First-principles data

[DFT (r2SCAN)] L12 AgCu3 (space group Pm-3m), on the lattice of PdCu3: polycrystalline longitudinal sound velocity = 5.042 km s⁻¹, speed of sound (shear waves, polycrystal) = 2.379 km s⁻¹, θ_D^el = 344.5 K
[DFT (r2SCAN)] tetragonal MoNi₂Rh (space group P4/mmm, #123): polycrystalline longitudinal sound velocity = 6.123 km s⁻¹, speed of sound (shear waves, polycrystal) = 3.113 km s⁻¹, θ_D^el = 447.3 K
[DFT (r2SCAN)] hexagonal Co₄CuPd (space group P6̄, #174): polycrystalline longitudinal sound velocity = 5.303 km s⁻¹, speed of sound (shear waves, polycrystal) = 2.386 km s⁻¹, θ_D^el = 353.4 K
[PET-OMat-S (machine-learned potential)] Co4P6N12O (space group I-43m) (remark: not the ground state): polycrystalline longitudinal sound velocity = 8.147 km s⁻¹, speed of sound (shear waves, polycrystal) = 4.479 km s⁻¹, θ_D^el = 658.8 K
[PET-OMat-S (machine-learned potential)] cubic Au₂Ge (space group Fm3̄m, #225): polycrystalline longitudinal sound velocity = 3.169 km s⁻¹, speed of sound (shear waves, polycrystal) = 1.442 km s⁻¹, θ_D^el = 177.6 K
[DFT (PBEsol)] cubic AsRhTh (space group F4̄3m, #216), in the unit cell of ThRhSb: polycrystalline longitudinal sound velocity = 3.526 km s⁻¹, speed of sound (shear waves, polycrystal) = 1.578 km s⁻¹, θ_D^el = 182.7 K
[SevenNet-0 (machine-learned potential)] cubic Ba₃GeO (space group Pm3̄m, #221): polycrystalline longitudinal sound velocity = 3.406 km s⁻¹, speed of sound (shear waves, polycrystal) = 1.797 km s⁻¹, θ_D^el = 186.9 K
[GAM] zinc-blende PoZn: polycrystalline longitudinal sound velocity = 2.718 km s⁻¹, speed of sound (shear waves, polycrystal) = 1.519 km s⁻¹, θ_D^el = 152.6 K
[DFT (r2SCAN)] tetragonal AsIn₂P (space group P4̄m2, #115): polycrystalline longitudinal sound velocity = 4.527 km s⁻¹, speed of sound (shear waves, polycrystal) = 2.484 km s⁻¹, θ_D^el = 274.5 K
[DFT (PBEsol)] TiCo7 (space group Fm-3m): polycrystalline longitudinal sound velocity = 6.314 km s⁻¹, speed of sound (shear waves, polycrystal) = 3.391 km s⁻¹, θ_D^el = 511.2 K
[PET-OMat-S (machine-learned potential)] cubic Fe₄MnV (space group F4̄3m, #216): polycrystalline longitudinal sound velocity = 5.572 km s⁻¹, speed of sound (shear waves, polycrystal) = 3.222 km s⁻¹, θ_D^el = 467.8 K
[DFT (r2SCAN)] RbKNaSb (space group P63mc): polycrystalline longitudinal sound velocity = 3.082 km s⁻¹, speed of sound (shear waves, polycrystal) = 1.807 km s⁻¹, θ_D^el = 175.0 K
[DFT (PBEsol)] monoclinic BaO₃Sr₂ (space group C2/c, #15): polycrystalline longitudinal sound velocity = 5.253 km s⁻¹, speed of sound (shear waves, polycrystal) = 2.993 km s⁻¹, θ_D^el = 377.3 K
[DFT (PBEsol)] Ru2In3Pb (space group Pmma): polycrystalline longitudinal sound velocity = 4.260 km s⁻¹, speed of sound (shear waves, polycrystal) = 2.317 km s⁻¹, θ_D^el = 277.4 K
[DFT (PBEsol)] Na2CoS2 (space group Ibam): polycrystalline longitudinal sound velocity = 4.604 km s⁻¹, speed of sound (shear waves, polycrystal) = 2.433 km s⁻¹, θ_D^el = 302.1 K
[PET-MAD-S 1.6 (machine-learned potential)] cubic Au₆InSr₂ (space group Fm3̄m, #225): polycrystalline longitudinal sound velocity = 2.787 km s⁻¹, speed of sound (shear waves, polycrystal) = 1.108 km s⁻¹, θ_D^el = 129.8 K
[EAM (force field)] cubic Co₄MoPt (space group F4̄3m, #216): polycrystalline longitudinal sound velocity = 5.121 km s⁻¹, speed of sound (shear waves, polycrystal) = 2.524 km s⁻¹, θ_D^el = 362.7 K
[PET-OMat-S (machine-learned potential)] cubic LiNiSnTb (space group F4̄3m, #216): polycrystalline longitudinal sound velocity = 4.369 km s⁻¹, speed of sound (shear waves, polycrystal) = 2.590 km s⁻¹, θ_D^el = 328.0 K
[PET-OMat-S (machine-learned potential)] cubic Ca₈Rh (space group Fm3̄m, #225): polycrystalline longitudinal sound velocity = 3.834 km s⁻¹, speed of sound (shear waves, polycrystal) = 2.054 km s⁻¹, θ_D^el = 202.1 K
[DFT (PBEsol)] cubic AsBa₂O₆Ta (space group Fm3̄m, #225): polycrystalline longitudinal sound velocity = 5.874 km s⁻¹, speed of sound (shear waves, polycrystal) = 3.215 km s⁻¹, θ_D^el = 442.1 K
[GFN1-xTB (tight binding)] orthorhombic Ag₄BrCl₂I (space group Ama2, #40): polycrystalline longitudinal sound velocity = 3.112 km s⁻¹, speed of sound (shear waves, polycrystal) = 1.119 km s⁻¹, θ_D^el = 120.8 K
[MEAM (force field)] cubic Ni₇W (space group Fm3̄m, #225): polycrystalline longitudinal sound velocity = 6.159 km s⁻¹, speed of sound (shear waves, polycrystal) = 3.248 km s⁻¹, θ_D^el = 479.8 K
[PET-OMat-S (machine-learned potential)] cubic Ru₃Ti₅ (space group Im3̄m, #229): polycrystalline longitudinal sound velocity = 5.735 km s⁻¹, speed of sound (shear waves, polycrystal) = 2.763 km s⁻¹, θ_D^el = 374.6 K
[MACE-MPA-0 (machine-learned potential)] cubic AlCoHgRh (space group F4̄3m, #216), in the unit cell of RhCoZnAl: polycrystalline longitudinal sound velocity = 5.866 km s⁻¹, speed of sound (shear waves, polycrystal) = 2.128 km s⁻¹, θ_D^el = 307.1 K
[DFT (PBEsol)] cubic B₆Ca (space group Pm3̄m, #221), in the unit cell of BaB₆: polycrystalline longitudinal sound velocity = 9.644 km s⁻¹, speed of sound (shear waves, polycrystal) = 5.722 km s⁻¹, θ_D^el = 850.8 K [experimental value: unstrained B6Ca (Pm-3m): Debye temperature 700 K (diffraction, x-ray)]
[PET-OMAD-S (machine-learned potential)] cubic AlIrLiNb (space group F4̄3m, #216): polycrystalline longitudinal sound velocity = 5.350 km s⁻¹, speed of sound (shear waves, polycrystal) = 2.879 km s⁻¹, θ_D^el = 393.9 K
[PET-OMat-S (machine-learned potential)] FeIr3 (space group Pm-3m), on the lattice of UIr3: polycrystalline longitudinal sound velocity = 3.107 km s⁻¹, speed of sound (shear waves, polycrystal) = 2.329 km s⁻¹, θ_D^el = 292.2 K
[DFT (PBEsol)] W2Ru2Cu3Ni (space group Cm): polycrystalline longitudinal sound velocity = 5.204 km s⁻¹, speed of sound (shear waves, polycrystal) = 2.386 km s⁻¹, θ_D^el = 341.8 K
[PET-OMat-S (machine-learned potential)] cubic AuPbSb (space group F4̄3m, #216), in the unit cell of AuSnSb: polycrystalline longitudinal sound velocity = 2.971 km s⁻¹, speed of sound (shear waves, polycrystal) = 0.991 km s⁻¹, θ_D^el = 112.3 K
[Stillinger-Weber (force field)] ZnTe (space group F-43m): polycrystalline longitudinal sound velocity = 3.712 km s⁻¹, speed of sound (shear waves, polycrystal) = 1.882 km s⁻¹, θ_D^el = 205.8 K [experimental value: longitudinal speed of sound 3.8 km/s (298 K), Debye temperature 220 K]
[MACE-MPA-0 (machine-learned potential)] cubic NbRu₂Zn (space group Fm3̄m, #225), in the unit cell of WRu₂Zn: polycrystalline longitudinal sound velocity = 6.527 km s⁻¹, speed of sound (shear waves, polycrystal) = 3.313 km s⁻¹, θ_D^el = 454.8 K
[DFT (PBEsol)] orthorhombic FeMn₂Ni₄Pt (space group Pmmm, #47) (remark: not the ground state; doubtful: it relaxed to a cell whose proportions differ from the given one's by over 8%): polycrystalline longitudinal sound velocity = 5.455 km s⁻¹, speed of sound (shear waves, polycrystal) = 2.983 km s⁻¹, θ_D^el = 439.0 K